MgGe(BO3)2 in R-3 / r2SCAN / strongest infrared line: 1251 cm-1 / strongest infrared line's intensity: 4933 km/mol / total infrared intensity: 8407 km/mol / highest polar longitudinal frequency: 1431 cm-1
Ca2Pd3AuIn2 in P3m1, Pd 3d core level, reference: palladium, in space group 225 / r2SCAN / binding energy from the Fermi level: 336.11 eV / binding energy shift: 1.03 eV / initial state part of the shift: 0.25 eV / screening part of the shift: 0.78 eV
Bi2NiO6 in Pnnm, 300 K / r²SCAN+U / median speed (heat carriers along the best direction): 2.2 km/s / median lifetime (heat carriers along the best direction): 29 ps
Mn2AlCr3Se8 in R-3m, 600 K / r2SCAN / lattice thermal conductivity: 4.6 W/(m K) / isotopically pure lattice thermal conductivity: 4.7 W/(m K) / lattice thermal conductivity in 100 nm grains: 2.9 W/(m K) / lattice thermal diffusivity: 2.5 mm²/s / isochoric heat capacity: 1.88 MJ/(m³ K) / heat capacity weighted anharmonic linewidth percent of frequency: 1.7